Computed values

| formula | symmetry | case | theory | remark | result | experiment |
|---|---|---|---|---|---|---|
| zinc monoxide | I4/mmm, No. 139 | under -0.8% of biaxial strain in the (001) plane | LDA+U | - | computed maximum bandgap in the neighbourhood of the Fermi energy 0.885 eV; computed energy of the lowest unoccupied state relative to the highest occupied state 0.885 eV | unstrained ZnO (P63mc): band gap 3.34 eV |
| FeNi | P-6m2 | (11-20) surface, 6.3 Å film | DFT (PBE) | - | vacuum work function 4.25 eV | - |
| Hf₃SSe₄Te | P3m1, No. 156 | Sb at the Te position (SbTe), 1 in 4 | DFT-LDA | doubtful: it includes the strain energy of another functional's geometry | substitution energy 1.22 eV | - |
| ordered Hf₀.₅Zr₀.₅Se₂ | C2/m, No. 12 | sheet, 1 layer | HSE06@PBE | - | computed E_g^dir 1.252 eV | - |
| InBPSb | P3m1 | (11-20) surface, 7.8 Å film | WC | doubtful: it includes the strain energy of another functional's geometry | surface energy σ 0.55 J m-2 | - |
| MgZn₂O₃ | Imm2, No. 44 | neutral vacant O site (VO) (site 1 of 3), under +1% of biaxial strain in the (100) plane ({110} on the underlying cubic axes), 30-atom cell | DFT (PBEsol) | - | average displacement of first-nearest-neighbor atoms away from the defect site -0.205 angstrom; maximum change in position of a host atom 0.222 angstrom | - |
| α-cristobalite-like carbon dioxide | - | - | DFT (PBE) | - | computed E_g^dir 6.898 eV | - |
| behierite (BTaO₄) | - | Si at the B position (SiB), 1 in 6 | DFT (PBEsol) | doubtful | net μ_spin per cell 1 μ_B | - |